{"compound": "TaO(AsO4)", "space_group": "P4/n", "system": "electrons", "method": "r2SCAN + spin-orbit coupling", "thermopower at 900 K for a doping level of 1e+18 cm⁻³ [μV/K]": -663, "thermopower at 900 K for a doping level of 1e+19 cm⁻³ [μV/K]": -465, "thermopower at 900 K for a doping level of 1e+20 cm⁻³ [μV/K]": -275, "thermopower at 900 K for a doping level of 1e+21 cm⁻³ [μV/K]": -130}